r2SCAN shifted to the HSE06 gap gives monoclinic Ra2TcF8 (space group C2/m, monoclinic) a refractive index for 589 nm light polarised parallel to the b-axis of 1.52, a n (λ = 589 nm, E nearly ⊥ ab) of 1.54 and an index of refraction at 589 nm along a principal axis tilted 8° from a of 1.55.
r2SCAN+rVV10 gives Rb3Pm2TmSe6 (space group C2/m) a mh* (∥ a) of 0.53 mₑ, a m*h,b of 0.54 mₑ and an effective mass of holes along c* of 3.3 mₑ.